Q: What does SevenNet-0 (machine-learned potential) give for the (010) surface plane of barium manganese fluoride (BaMnF4) in Cmc2_1 (film 7.5 angstroms in thickness) (remark: not the ground state)?
A: The E_surf is 0.32 J/m2.

Task: estimate the HSE06 result for Zr_Bi in dreyerite (bismuth vanadate) (sublattice concentration 1/6).
Answer: calculated widest band gap in the vicinity of the Fermi level 2.788 eV, calculated occupied-unoccupied gap 0.287 eV, net μ_spin per cell 1 Bohr magnetons and largest local spin magnetic moment μ_spin 0.402 Bohr magnetons

Task: estimate the HSE06 result for the (100) surface of RbNaSe in P4/nmm (7.2 Å film).
Answer: CBM depth below vacuum 1.98 eV

Q: What does r2SCAN give for Ag3AuSn4 in Cmce?
A: The ρ is 8.940 g/cc, the avg. NN distance r_NN is 2.834 angstrom, the a is 8.663 angstrom, the b is 15.29 angstrom, the lattice constant c is 5.582 angstrom and the average distance from Au to its 8 nearest neighbors is 2.856 angstrom.

Task: estimate the PBEsol result for CdLi2Ge in Fm-3m.
Answer: volume per atom 16.1 Å3/atom

Q: What does PBEsol give for Al2SbAs in Cmmm?
A: The Θ_D (elastic) is 257.6 K.

Task: estimate the HSE06 result for Va_Cr^× in CrCsTe2 in R3m (supercell size: 28 atoms, reference: pure elements) (remark: doubtful: it includes the strain energy of another functional's geometry).
Answer: energy of formation 3.85 eV

Q: What does EAM (force field) give for Cu5CoTi6 in C2/m?
A: The volume per atom is 14.6 Å3/atom.

Q: What does r2SCAN+SOC give for Al substituting for Sn in YRh2Sn in I4/mmm (1 in 8)?
A: The N(E) within ~0.4 eV of E_F is 0.408 states/eV per atom.

Task: estimate the PET-OMAD-S (machine-learned potential) result for a neutral Ca vacancy in Ca3LaY3Te8 in R-3m (30-atom cell, from the pure elements).
Answer: energy of formation 1.80 eV

Task: estimate the PET-OMat-S (machine-learned potential) result for W3VTa2 in P4/mmm.
Answer: C44 52.02 GPa, isotropic Poisson ratio (VRH) 0.381, polycrystalline longitudinal sound velocity 4.420 km s⁻¹, isotropic aggregate V_S 1.935 km s⁻¹ and Θ_D (elastic) 256.6 K

Task: estimate the HISS+SOC result for a neutral Ca interstitial in CaLaAl2Si2 in P-3m1 (24-atom cell).
Answer: N(E) within ~0.4 eV of E_F 0.287 states/eV per atom

Task: estimate the rVV10 result for Mn2TaS6 in C2/m.
Answer: N(E) within ~0.2 eV of E_F 0.426 states/eV per atom, spin polarization ratio near the Fermi energy -82.80 %, G_Hill 26.39 GPa, VRH Young's modulus 65.71 GPa, largest local spin magnetic moment μ_spin 2.532 Bohr magnetons and isotropic Poisson ratio (VRH) 0.245

Q: What does HSE06 give for the (11-20) surface plane of NiCo4Fe in P3m1 (film 7.4 angstroms in thickness)?
A: The calculated VBM–CBM gap is 0.00 eV.

Task: estimate the HSE06 result for the (100) surface plane of SnPd4 in Fdd2 (film 9.6 angstroms in thickness) (remark: doubtful: the cells may differ in a second way, such as a distortion that only some of them made, so their differences needn't come from the stated change).
Answer: work function φ 4.90 eV

Task: estimate the HSE06 result for the (101) surface of Ba3Ni2O6 in I4/mmm (3.8 Å film) (remark: doubtful).
Answer: CBM depth below vacuum 4.09 eV

Task: estimate the r2SCAN result for B1 calcium polonide.
Answer: volume per atom 35.0 Å3/atom

Q: What does r2SCAN give for WV3 in Fm-3m?
A: The a is 6.058 angstrom, the ρ is 10.06 g/cc, the avg. NN distance r_NN is 2.623 angstrom and the minimum distance between any two atoms is 2.623 angstrom.

Q: What does optPBE-vdW give for Va_Ir^× in IrNaS2 in P-3m1 (supercell size: 36 atoms, reference: pure elements)?
A: The energy of formation is 1.96 eV.

Task: estimate the r2SCAN result for Ag3CuSc2 in P4mm.
Answer: calculated VBM–CBM gap 0.00 eV

Task: estimate the PET-OMAD-S (machine-learned potential) result for V2NbC in Cmcm.
Answer: volume per atom 11.6 Å3/atom

Q: What does PET-MAD-S 1.6 (machine-learned potential) give for RuRh2Ga3 in P4/mmm?
A: The formation energy is -0.64 eV/atom.

Q: What does DD-RSH-CAM give for a neutral P vacancy (4-fold site) in CsCd4P3 in P4/mmm (32-atom cell)?
A: The calculated occupied-unoccupied gap is 0.000 eV and the largest local spin magnetic moment μ_spin is 0.098 Bohr magnetons.

Q: What does r2SCAN give for the (11-20) surface plane of ZnHgS2 in R3m (film 5.9 angstroms in thickness)?
A: The E_vac − E_VBM is 6.07 eV.